elemental silicon, defect pair of a substitutional gallium dopant and a substitutional gallium dopant (Ga_{Si}–Ga_{Si}), charge -1, spin 1/2, about D3d symmetry, nucleus: Si with 4 Si at 2.35 to 2.36 Å, 3.75 Å from the atom with the most spin, mean of 6 alike; DFT-HSE06; spin density integrated over the atom's Voronoi cell: 0.029 electrons; integrated s spin density inside the atomic PAW sphere: 0.002 electrons; p-projected spin magnetization within the atom's PAW sphere: 0.011 electrons; d-orbital spin population in the atom's PAW sphere: 0.001 electrons